Within PBEsol, the (100) surface of PdTi2Zn in #139 (7.7 Å thick) is found to have a surface energy per unit area of 1.86 J m-2. Within HSE06, the (110) surface of Al5CoIr4 in #123 (8.4 Å thick) (remark: doubtful: it includes the strain energy of another functional's geometry) is found to have a surface energy per unit area of 2.31 J m-2. The (11-20) surface of AgC2GaV4 in #187 (5.8 Å thick) was studied in MACE-MPA-0 (machine-learned potential), where its surface energy per unit area equals 2.44 J m-2. Within HISS, the (010) surface of CoTa in #63 (4.1 Å thick) (remark: doubtful: it includes the strain energy of another functional's geometry) is found to have a surface energy per unit area of 3.26 J m-2. Within vdW-DF-C09, the (110) surface of Co2MnTa in #225 (4.2 Å thick) (remark: doubtful: it includes the strain energy of another functional's geometry) is found to have a surface energy per unit area of 2.97 J m-2. Within PET-OMat-S (machine-learned potential), the (100) surface of BaCuPS4 in #82 (13.5 Å thick) is found to have a surface energy per unit area of 0.11 J m-2. The (001) surface of Fe3Ni8 in #12 (8.6 Å thick) was studied in SevenNet-0 (machine-learned potential), where its surface energy per unit area equals 2.36 J m-2. The (100) surface of MnCo4Ni4 in I4/mmm (14.8 Å film) was studied in HSE06 (remark: doubtful: it includes the strain energy of another functional's geometry), where its surface energy per unit area equals 2.03 J m-2. The (001) surface of Ga12Mn in #204 (7.5 Å thick) was studied in HSE12s (remark: doubtful: it includes the strain energy of another functional's geometry), where its surface energy per unit area equals 0.44 J m-2. Within r2SCAN+rVV10, the (11-20) surface of Cl6GeKV in #149 (6.5 Å thick) is found to have a surface energy per unit area of 0.13 J m-2. The (001) surface of Hf2Ni3Cu4 in C2/m (6.0 Å film) was studied in SG4 (remark: doubtful: it includes the strain energy of another functional's geometry), where its surface energy per unit area equals 1.95 J m-2. Within PBEsol, the (10-10) surface of MgSc2Hf in R-3m (3.7 Å film) (remark: doubtful: a label or description may not fit the structure that was computed) is found to have a surface energy per unit area of 1.30 J m-2.